Simulation summary

Task: estimate the DFT-PBEsol result for orthorhombic PtPdCo (space group Imm2) (in the CoPdNi lattice).
Answer: nearest-neighbor distance averaged over all atoms 2.521 Å and avg. NN distance at the Pt site (12 neighbors) 2.568 Å

Q: What does DFT-r2SCAN give for TiCr5Al2 (space group P-4m2) (on the lattice of TiCr5Ga2) (remark: doubtful)?
A: The nearest-neighbor distance averaged over all atoms is 2.356 Å.

Task: estimate the DFT-r2SCAN result for Ca2FeMoO6 (space group I4/m) (on the lattice of Sr2FeMoO6).
Answer: nearest-neighbor distance averaged over all atoms 2.070 Å and avg. NN distance at the Ca site (12 neighbors) 2.804 Å

Q: What does rVV10 give for hexagonal PbFe₃Te₂ (space group P6₃/mmc) (in the Fe₃GeTe₂ lattice)?
A: The nearest-neighbor distance averaged over all atoms is 2.576 Å and the avg. NN distance at the Pb site (3 neighbors) is 2.349 Å.